Simulation summary

gaseous SiMe2(O2CH), name: (formato)dimethylsilicon
functional: ωB97M-V//ωB97X-D3(BJ)
remark: not checked against measurements
adiabatic ionisation energy: 5.64 eV

gaseous SO2H2, name: dihydridodioxosulfur
functional: r2SCAN-D4//ωB97X-D3(BJ)
remark: not checked against measurements; the ion is at best metastable
adiabatic ionisation energy: 11.53 eV
first VDE of the corresponding monoanion: 1.67 eV

gaseous ZrF3Cl, name: chlorotrifluorozirconium
functional: r2SCAN-D4//ωB97X-D3(BJ)
remark: not checked against measurements
adiabatic ionisation energy: 11.85 eV
AEA: 0.85 eV
first VDE of the corresponding monoanion: 1.99 eV

gaseous MoF4(OH), name: tetrafluoro(hydroxo)molybdenum
functional: ωB97M-V//ωB97X-D3(BJ)
remark: not checked against measurements; a structure keeps a stray imaginary mode
adiabatic ionisation energy: 9.66 eV

gaseous RuF3(NH2), name: amidotrifluororuthenium
functional: ωB97M-V//ωB97X-D3(BJ)
remark: not checked against measurements; a ground state's spin is unsure
adiabatic ionisation energy: 9.64 eV
vertical electron affinity: 3.43 eV
AEA: 3.61 eV

gaseous [CuBr]2, name: copper monobromide dimer
functional: B2GP-PLYP-D3(BJ)//ωB97X-D3(BJ)
remark: not checked against measurements
adiabatic ionisation energy: 8.74 eV
vertical electron affinity: 0.70 eV
adiabatic EA with rearrangement of the anion: 1.53 eV
vertical detachment energy (VDE) of the structurally rearranged anion: 2.30 eV

gaseous Zr(SiMe3)Cl2, name: dichloro(trimethylsilyl)zirconium
functional: ωB97M-V//ωB97X-D3(BJ)
remark: not checked against measurements
adiabatic ionisation energy to the rearranged cation: 6.16 eV

gaseous C5F9 (SMILES F[C]1C(F)(F)C(F)(F)C(F)(F)C1(F)F)
functional: ωB97M-V//ωB97X-D3(BJ)
remark: not checked against measurements
adiabatic ionisation energy: 10.03 eV

gaseous FeEt(CO), name: carbonyl(ethyl)iron
functional: ωB97M-V//ωB97X-D3(BJ)
remark: not checked against measurements; a ground state's spin is unsure; spin-contaminated
adiabatic ionisation energy to the rearranged cation: 6.97 eV

gaseous AlMe2(NH2), name: amidodimethylaluminium
functional: r2SCAN-D4//ωB97X-D3(BJ)
remark: not checked against measurements
adiabatic ionisation energy: 8.68 eV

gaseous MoCl2Br3, name: tribromodichloromolybdenum
functional: B2GP-PLYP-D3(BJ)//ωB97X-D3(BJ)
remark: not checked against measurements; a ground state's spin is unsure
adiabatic ionisation energy: 8.54 eV

gaseous Mo(EtCp)2, name: bis(ethylcyclopentadienyl)molybdenum
functional: B2GP-PLYP-D3(BJ)//ωB97X-D3(BJ)
remark: this method's mean absolute error is over its lab check's limit
adiabatic ionisation energy: 5.70 eV

gaseous GeClI, name: chloroiodogermylene
functional: B2GP-PLYP-D3(BJ)//ωB97X-D3(BJ)
remark: not checked against measurements
adiabatic ionisation energy: 9.37 eV
AEA: 1.65 eV

gaseous CF2I, name: difluoroiodomethyl radical
functional: r2SCAN-D4//ωB97X-D3(BJ)
adiabatic ionisation energy: 8.17 eV

gaseous GaCl2(NCMe), name: (acetonitrile)dichlorogallium
functional: ωB97M-V//ωB97X-D3(BJ)
remark: not checked against measurements
adiabatic ionisation energy: 6.30 eV

gaseous SiClBr2, name: dibromochlorosilyl radical
functional: ωB97M-V//ωB97X-D3(BJ)
adiabatic ionisation energy: 7.60 eV

gaseous TiCl3I, name: trichloroiodotitanium
functional: r2SCAN-D4//ωB97X-D3(BJ)
remark: not checked against measurements
adiabatic ionisation energy: 9.71 eV
AEA: 2.56 eV

gaseous WF5(OiPr), name: pentafluoro(isopropoxo)tungsten
functional: r2SCAN-D4//ωB97X-D3(BJ)
remark: not checked against measurements; the ion is at best metastable
adiabatic ionisation energy: 10.29 eV

gaseous CF3SF5, name: trifluoromethylsulfur pentafluoride
functional: PBE0-D3(BJ)//ωB97X-D3(BJ)
remark: not checked against measurements
adiabatic ionization energy (AIE) with the cation as a loose complex of fragments: 10.21 eV
first VDE of the corresponding monoanion: 3.94 eV

gaseous AsF4, name: arsenic tetrafluoride
functional: ωB97M-V//ωB97X-D3(BJ)
remark: not checked against measurements; unsure, as CCSD(T) disagrees
adiabatic ionisation energy: 9.52 eV

gaseous InCl2(NSi2H6), name: dichloro(disilylamido)indium
functional: B2GP-PLYP-D3(BJ)//ωB97X-D3(BJ)
remark: not checked against measurements; the ion is at best metastable
adiabatic ionisation energy: 9.21 eV

gaseous VCl3I, name: trichloroiodovanadium
functional: r2SCAN-D4//ωB97X-D3(BJ)
remark: not checked against measurements
adiabatic ionisation energy: 8.51 eV
AEA: 3.60 eV

gaseous SbOF2, name: difluorooxoantimony
functional: B2GP-PLYP-D3(BJ)//ωB97X-D3(BJ)
remark: not checked against measurements; a ground state's spin is unsure
adiabatic ionisation energy: 11.08 eV

gaseous ZrCl2I, name: dichloroiodozirconium
functional: r2SCAN-D4//ωB97X-D3(BJ)
remark: not checked against measurements
adiabatic ionisation energy: 7.61 eV

gaseous GeBrI, name: bromoiodogermylene
functional: PBE0-D3(BJ)//ωB97X-D3(BJ)
remark: not checked against measurements
adiabatic ionisation energy: 9.16 eV
AEA: 1.78 eV

gaseous Si2, name: disilicon
functional: PBE0-D3(BJ)//ωB97X-D3(BJ)
adiabatic ionisation energy: 7.85 eV

gaseous OsS, name: osmium monosulfide
functional: r2SCAN-D4//ωB97X-D3(BJ)
remark: not checked against measurements; a ground state's spin is unsure
adiabatic ionisation energy: 8.06 eV

gaseous BiH2, name: bismuth dihydride
functional: CCSD(T)//ωB97X-D3(BJ)
adiabatic ionisation energy: 8.12 eV

gaseous Ti(O)H2, name: dihydridooxotitanium
functional: CCSD(T)//ωB97X-D3(BJ)
remark: not checked against measurements; a large triples correction
adiabatic ionisation energy to the rearranged cation: 7.46 eV

gaseous CHFCl, name: chlorofluoromethyl radical
functional: PBE0-D3(BJ)//ωB97X-D3(BJ)
adiabatic ionisation energy: 8.50 eV

gaseous GeFI3, name: fluorotriiodogermane
functional: ωB97M-V//ωB97X-D3(BJ)
remark: not checked against measurements
adiabatic ionisation energy: 9.53 eV
AEA: 2.54 eV

gaseous AuI2, name: gold diiodide
functional: PBE0-D3(BJ)//ωB97X-D3(BJ)
remark: not checked against measurements; a ground state's spin is unsure
adiabatic ionisation energy: 8.87 eV